Calculated properties

According to PBEsol ΔSCF on r2SCAN+rVV10 geometries, a surface Y atom (bonded to 5 O, and to 2 O of the adsorbate; 1.4 Å below the adsorbate-free surface's top heavy atom) beside reacted hexafluoroacetylacetone (enol) (split into C5HF6O2 (on Y) and H (on O)) on fluorinated bixbyite Y2O3(111), with 3.1 bridging F per nm² (coverage 0.52 per nm²) (remark: its lab check passed, but had no case like this; other products may be lower; less sure for a transition metal in a compound) has an Y 3d5/2 core-level shift with respect to the substrate line of 0.50 eV.